Computed values

## antipolar Pbca phase of Hf0.5Zr0.5O2 with 18.8% Ti substitution on the cation sublattice, 0 GPa, Hf13Zr13Ti6O64 quasirandom supercell, single configuration
r²SCAN+rVV10 results
Q_Bader(Ti), mean: 2.36 e
Q_Bader(Hf), mean: 2.73 e
Q_Bader(Zr), mean: 2.69 e
Q_Bader(O), mean: -1.32 e

## monoclinic (P21/c) ZrO2 with Ti on 12.5% of the cation sites, clamped to the polar phase's (001) plane at 0% biaxial strain, in its own lowest orientation, one quasi-random Zr28Ti4O64 cell
r²SCAN+rVV10 results
Q_Bader(Ti), mean: 2.35 e
Q_Bader(Zr), mean: 2.68 e
Q_Bader(O), mean: -1.32 e

## polar orthorhombic HfO2 (space group 29) with a cation-site Ti fraction of 6.25%, (001) film, equibiaxial strain -2%, one SQS realization, cell contents Hf30Ti2O64
r²SCAN+rVV10 results
Q_Bader(Ti), mean: 2.36 e
Q_Bader(Hf), mean: 2.72 e
Q_Bader(O), mean: -1.35 e

## polar orthorhombic (Pca21) HfO2 with Ti on 12.5% of the cation sites, (001) film at +2% biaxial strain, one quasi-random Hf28Ti4O64 cell
r²SCAN+rVV10 results
Q_Bader(Ti), mean: 2.36 e
Q_Bader(Hf), mean: 2.73 e
Q_Bader(O), mean: -1.34 e